Computed values

formula & case & theory & remark & initial-state Ga 1s core-level binding energy shift relative to the Ga average in the defect-free film [eV] \\
\hline
InGaZnO$_{4}$ in a low-density amorphous state at 5.24 g/cm³ & Ga atom (neighbours O at 1.78, 1.86, 1.88 and 1.93 Å; nearest metal Zn at 2.75 Å), quenched, defect-free, sample ID 8 & r2SCAN & not checked against measurements; a learned potential made the glass & -0.09 \\